crystal  case  theory  remark  thermochemical threshold at 0 K [eV]
gas-phase dissociative electron attachment e⁻ + LaH(tBu)2 → La(tBu)2 + H⁻  -  PBE0-D3(BJ)//ωB97X-D3(BJ)  not checked against measurements  2.20
gas-phase ion-pair formation e⁻ + Nb(SiMe3)Cl4 → Nb(SiMe3)Cl3⁺ + Cl⁻ + e⁻  -  ωB97M-V//ωB97X-D3(BJ)  not checked against measurements; a ground state's spin is unsure  6.89
gas-phase dissociative electron attachment e⁻ + PtMe3(NH2) → PtMe2(NH2) + CH3⁻  -  CCSD(T)//ωB97X-D3(BJ)  not checked against measurements  2.03
gas-phase dissociative electron attachment e⁻ + MnCp(CO)2(PF3) → Mn(CO)2(PF3) + Cp⁻  -  r2SCAN-D4//ωB97X-D3(BJ)  not checked against measurements; the double hybrid and the other functionals disagree  3.21
gas-phase dissociative electron attachment e⁻ + SnCl2(NMe2) → SnCl2⁻ + NMe2  -  CCSD(T)//ωB97X-D3(BJ)  not checked against measurements  -0.53
NCO⁻ formation from gaseous Sb(NCO)₃ by electron-induced ion-pair dissociation, leaving Sb(NCO)₂⁺  -  r2SCAN-D4//ωB97X-D3(BJ)  not checked against measurements  7.90
the gas-phase ion-pair formation e⁻ + Mo(CO)(PH3) → Mo(PH3)⁻ (as loosely held pieces) + CO⁺ + e⁻  -  CCSD(T)//ωB97X-D3(BJ)  not checked against measurements; some of this molecule's thresholds have a large triples correction; a ground state's spin is unsure; the neutral has a lower form  14.66
gas-phase ion-pair formation e⁻ + Sn(NMe2) → Sn⁻ + NMe2⁺ (rearranged) + e⁻  -  PBE0-D3(BJ)//ωB97X-D3(BJ)  not checked against measurements  7.09
the gas-phase dissociative ionization e⁻ + ReOF5 → ReOF4 + F⁺ + 2 e⁻  -  CCSD(T)//ωB97X-D3(BJ)  not checked against measurements; some of this molecule's thresholds have a large triples correction  20.09
ion-pair process e⁻ + Cr(CO)₄ → [Cr(CO)₃]⁻ + [CO]⁺ + e⁻ (gas phase)  -  CCSD(T)//ωB97X-D3(BJ)  not checked against measurements; some of this molecule's thresholds have a large triples correction; a ground state's spin is unsure  14.63
gas-phase dissociative electron attachment e⁻ + Zr(OMe)3(OSiMe3) → Zr(OMe)2(OSiMe3) + OCH3⁻  -  r2SCAN-D4//ωB97X-D3(BJ)  not checked against measurements  3.26
gas-phase dissociative electron attachment e⁻ + Pt(CO)3(PMe3) → Pt(CO)3⁻ + PMe3  -  ωB97M-V//ωB97X-D3(BJ)  not checked against measurements  0.08
gas-phase CO⁺ formation via e⁻ + Cr(CO)₅(NH₃) → Cr(CO)₄(NH₃) + CO⁺ + 2e⁻  -  ωB97M-V//ωB97X-D3(BJ)  not checked against measurements  15.62
gas-phase dissociative electron attachment e⁻ + ScCp2H → ScCp2 + H⁻  -  ωB97M-V//ωB97X-D3(BJ)  not checked against measurements  2.09
the gas-phase dissociative electron attachment e⁻ + AlCl2(hmds) → AlCl2⁻ + hmds  hmds: bis(trimethylsilyl)amido  ωB97M-V//ωB97X-D3(BJ)  not checked against measurements  2.52
the gas-phase dissociative ionization e⁻ + PdCpH → PdCp + H⁺ + 2 e⁻  -  CCSD(T)//ωB97X-D3(BJ)  not checked against measurements; a structure keeps a stray imaginary mode  16.18